DFT results

lithium indium gallium fluoride LiIn2GaF6 (space group Fm-3m)
functional: DFT-HSE06
calculated band gap: 3.8 eV

cesium palladium uranium sulfide Cs2Pd3US6 (space group Fmmm)
functional: DFT-HSE06
calculated band gap: 1.7 eV

barium copper antimonide BaCuSb (space group P6_3/mmc)
functional: DFT-HSE06
calculated band gap: 0.1 eV

thallium calcium osmium oxide Tl3Ca2OsO6 (space group C2/m)
functional: DFT-HSE06
calculated band gap: 1.1 eV